Calculated properties

- Zr2V2MoIr (space group Cmcm): r2SCAN density of states within about 0.4 eV of the Fermi level 0.796 states/eV per atom, energy of mixing from Zr2V3Ir and Zr2Mo3Ir in the P63/mmc structure -25.86 meV/atom
- TiTa3Nb2C3 (space group P3m1): rMS-RPBEl density of states within about 0.4 eV of the Fermi level 0.502 states/eV per atom
- PtIn2 (space group Fm-3m), Ga substituting for In, 6.25% Ga: AM05+SOC density of states within about 0.4 eV of the Fermi level 0.428 states/eV per atom
- Au₄In₇Bi (space group P-43m), cadmium-on-indium substitution (site 1 of 3), site fraction 1/14: r2SCAN density of states within about 0.4 eV of the Fermi level 0.325 states/eV per atom
- Mg₇Sc (space group Fm-3m), hafnium-on-scandium substitution, site fraction 1/8: PBEsol density of states within about 0.4 eV of the Fermi level 0.735 states/eV per atom
- NiSb₂ (space group Pa-3), neutral interstitial boron, 24-atom host supercell: LDA density of states within about 0.4 eV of the Fermi level 0.398 states/eV per atom
- V2Nb3Ta2C7 (space group R3m), N substituting for C (site 5 of 7), 14.3% N: HLE17 density of states within about 0.4 eV of the Fermi level 0.538 states/eV per atom
- CaMgCu (space group P4/nmm), neutral interstitial carbon, 48-atom host supercell: optB88-vdW density of states within about 0.4 eV of the Fermi level 0.580 states/eV per atom
- Y3AlO (space group Pm-3m): r2SCAN density of states within about 0.4 eV of the Fermi level 0.565 states/eV per atom
- WAs2 (space group C2/m), Bi substituting for As (8-fold site), 1 in 24: r2SCAN+SOC density of states within about 0.4 eV of the Fermi level 0.385 states/eV per atom
- SrLaIr₂Ga₂ (space group P-3m1), copper-on-iridium substitution, site fraction 1/8: HSE06 density of states within about 0.4 eV of the Fermi level 0.489 states/eV per atom
- Zr₂Ta₂MoC₅ (space group Imm2), boron-on-carbon substitution (site 2 of 5), site fraction 1/15: HSE06 density of states within about 0.4 eV of the Fermi level 0.226 states/eV per atom
- Ca₂Ir₄ZnP₃ (space group P-4m2), neutral phosphorus vacancy (5-fold site), 30-atom host supercell: r2SCAN density of states within about 0.4 eV of the Fermi level 0.321 states/eV per atom
- C54 TiSi₂ (space group Fddd), lithium-on-titanium substitution, dopant: Li, 12.5%: r2SCAN density of states within about 0.4 eV of the Fermi level 0.364 states/eV per atom
- B2 FeAl, tantalum-on-iron substitution, site fraction 1/16: PBEsol density of states within about 0.4 eV of the Fermi level 1.135 states/eV per atom, spin polarisation near the Fermi level -40.88 %, net spin moment of the cell 6.184 μB, largest spin moment on one atom 0.560 μB
- ordered RbAu₃Sn₀.₅Si₀.₅ (space group R3m): TM density of states within about 0.4 eV of the Fermi level 0.227 states/eV per atom